Simulation summary

At the PBE0-D3(BJ) level, gaseous As(NMe2)3 shows a total dipole moment of 0.53 D, an E(HOMO) of -5.78 eV, a calculated HOMO-LUMO energy gap of 5.54 eV, a ZPE of 648.7 kJ mol⁻¹, a standard absolute molar entropy, 298 K of 493 J/(mol K) and a wavenumber of the strongest IR-active mode in the harmonic approximation of 972 cm⁻¹.
According to ωB97M-V without VV10//ωB97X-D3(BJ), gaseous Ge(O)Me (name: methyloxogermanium) has a total dipole moment of 4.25 D.
At the ωB97M-V without VV10//ωB97X-D3(BJ) level, gaseous WCp (name: (cyclopentadienyl)tungsten) (remark: a ground state's spin is unsure; a structure keeps a stray imaginary mode) shows a total dipole moment of 1.56 D.
According to ωB97M-V without VV10//ωB97X-D3(BJ), gaseous BH2Br (name: bromoborane) has a total dipole moment of 0.58 D.
At the PBE0-D3(BJ) level, gaseous TiCl(OiPr)3 shows a total dipole moment of 4.15 D, an E(HOMO) of -7.94 eV, a calculated HOMO-LUMO energy gap of 6.86 eV, a ZPE of 778.2 kJ mol⁻¹, a standard absolute molar entropy, 298 K of 626 J/(mol K) and a wavenumber of the strongest IR-active mode in the harmonic approximation of 1166 cm⁻¹.
At the ωB97X-D3(BJ) level, gaseous Ru(C2H5)(SiH3)2Cp(CO) shows a permanent dipole moment of 4.39 D.
According to ωB97X-D3(BJ), gaseous PtH(SiHCl2)Cl2(CO)2 has a permanent dipole moment of 4.93 D.
At the scalar-relativistic r2SCAN level, an isolated Ni⁰–Rb⁰ atom pair (lowest electronic state found, positive if the Rb end is positive) shows a dipole moment at a separation of 0.25 Å of 6.50 D, a dipole moment at a separation of 0.3 Å of 3.04 D, a dipole moment at a separation of 0.35 Å of 3.16 D, a dipole moment at a separation of 0.4 Å of 3.01 D, a dipole moment at a separation of 0.45 Å of 3.58 D and a dipole moment at a separation of 0.5 Å of 1.59 D.